The complex formed by a carbon dopant on a nitrogen site and a carbon dopant on a nitrogen site (CN–CN) in β-Si$_3$N$_4$ (charge -1, spin 1/2, on the N site with 3 Si at a mean 1.73 Å and the N site with 3 Si at a mean 1.73 Å, about C3h symmetry, nucleus: N with 3 Si at 1.73 to 1.76 Å, 2.94 Å from the atom with the most spin, mean of 6 alike) was studied in PBEsol on HSE06 geometries (remark: this charge is never the stable one), where its ¹⁴N isotropic hyperfine coupling constant equals 2.00 MHz, its nitrogen-14 anisotropic hyperfine parameter (A∥ − a)/2 equals 0.44 MHz, its quadrupolar coupling constant C$_Q$ for nitrogen-14 equals -2.13 MHz and its ∫(ρ↑ − ρ↓) dV over the atom's Voronoi cell equals 0.008 electrons.

Within HSE06, O on N's site next to a vacancy of Ga in wurtzite GaN (space group P63mc) (charge +1, spin 3/2, about Cs symmetry, nucleus: N with 3 Ga at 1.93 to 1.94 Å, with the most spin, mean of 3 alike) (remark: a state with opposed spins is lower; the ground state is unsure) is found to have a ¹⁴N isotropic hyperfine coupling constant of 11.2 MHz, a nitrogen-14 anisotropic hyperfine parameter (A∥ − a)/2 of 13.1 MHz, a quadrupolar coupling constant C$_Q$ for nitrogen-14 of 4.50 MHz, an asymmetry of the EFG tensor of 0.02, a ∫(ρ↑ − ρ↓) dV over the atom's Voronoi cell of 0.879 electrons and a N$_s$↑ − N$_s$↓ in the atom's PAW sphere of 0.023 electrons.